DFT results

Formula; Space group; Functional; Remark; Transverse speed of sound in a polycrystal [km/s]; Elastic Debye temperature [K]
tetragonal Pt₃Cr₂; I4/mmm, No. 139; r2SCAN meta-GGA; doubtful: it relaxed to a cell whose proportions differ from the given one's by over 8%; 2.304; 312.7
orthorhombic Ca₂SbF; Pmmn, No. 59; DFT (PBEsol); -; 2.604; 296.3
orthorhombic NiSc₂As; Amm2, No. 38; HSE06 hybrid DFT; -; 3.606; 457.5
tetragonal VAlNaO₄; I4̄, No. 82; DFT (PBEsol); -; 2.616; 356.2
rhombohedral Al₅P₂AsSb₂; R3m, No. 160; DFT (PBEsol); -; 3.191; 365.6
triclinic SnGe₂Si₂C; P1, No. 1; PET-OMAD-S (machine-learned potential); -; 3.193; 396.6
BaNi2Ge2O7; I4/mmm; DFT (PBEsol); not the ground state; 3.679; 554.6
orthorhombic AlCsSeS; Ama2, No. 40; PET-OMAD-S (machine-learned potential); -; 1.442; 146.8